Computed values

tetragonal Al5In2GaAs8 (space group I-4m2) by DFT-PBE (remark: doubtful: it includes the strain energy of another functional's geometry) -> mixing energy relative to InGa3As4 and Al3InAs4 in the P-43m structure 0.745 meV atom⁻¹